formula, symmetry, theory, mean density of states in a window of roughly ±0.2 eV centred on EF [states/eV per atom], DOS spin polarization near EF [%], largest atomic spin magnetic moment [μ_B]
Co3NiSiGe, P3m1, GGA-PBEsol, 0.794, -9.19, 0.408